Computed values

[r2SCAN with spin–orbit coupling] InGeTe3 (R-3, rhombohedral) (remark: The undoped crystal's own electrons and holes change the coefficient by 10 μV/K or more up to 10¹⁹ per cm³ at 900 K, and the second set's often at heavier doping and lower temperature too. Those values hang on the gap, and on giving electrons and holes the same relaxation time. r2SCAN usually makes a gap too narrow. HSE06 gives these bands a gap of 0.95 eV): undoped Seebeck coefficient (600 K) = -124 μV/K, undoped Seebeck coefficient (900 K) = -144 μV/K
[r2SCAN with spin–orbit coupling] ZrPtSi (Pnma, orthorhombic) (remark: The undoped crystal's own electrons and holes change the coefficient by 10 μV/K or more up to 10²¹ per cm³ at 300 K, up to 10²¹ at 600 K and up to 10²¹ at 900 K, and the second set's often at heavier doping and lower temperature too. Those values, of which some even have their sign reversed, hang on the overlap, and on giving electrons and holes the same relaxation time. HSE06 gives these bands no gap): undoped Seebeck coefficient (300 K) = -15 μV/K, undoped Seebeck coefficient (600 K) = -12 μV/K, undoped Seebeck coefficient (900 K) = -19 μV/K
[r2SCAN with spin–orbit coupling] Sr2AuP (P21/m, monoclinic) (remark: The undoped crystal's own electrons and holes change the coefficient by 10 μV/K or more up to 10¹⁹ per cm³ at 900 K, and the second set's often at heavier doping and lower temperature too. Those values hang on the gap, and on giving electrons and holes the same relaxation time. r2SCAN usually makes a gap too narrow. HSE06 gives these bands a gap of 1.18 eV): undoped Seebeck coefficient (best conducting, 600 K) = -637 μV/K, undoped Seebeck coefficient (best conducting, 900 K) = -463 μV/K, undoped Seebeck coefficient (second, 600 K) = 98 μV/K, undoped Seebeck coefficient (second, 900 K) = 133 μV/K, undoped Seebeck coefficient (third, 600 K) = 128 μV/K, undoped Seebeck coefficient (third, 900 K) = 11 μV/K
[HSE06 with spin–orbit coupling] chalcopyrite zinc tin phosphide: undoped Seebeck coefficient (a, 900 K) = -364 μV/K, undoped Seebeck coefficient (c, 900 K) = -324 μV/K